C10H28Co2N2O18 (P-1) by r2SCAN+U+rVV10 → maximum local spin magnetic moment μ_spin within a sphere 2.62 Bohr magnetons
CoRh9Ir2 (P4/mmm) by r²SCAN → maximum local spin magnetic moment μ_spin within a sphere 2.23 Bohr magnetons
FrVBr3 (P63/mmc) by r2SCAN+U+rVV10 → maximum local spin magnetic moment μ_spin within a sphere 2.55 Bohr magnetons, min E(other magnetic orders) − min E(altermagnetic orders) -0.5 meV per magnetic atom
Ta2VO6 (P42/mnm) by r2SCAN+U → maximum local spin magnetic moment μ_spin within a sphere 2.15 Bohr magnetons, min E(other magnetic orders) − min E(altermagnetic orders) -6.8 meV per magnetic atom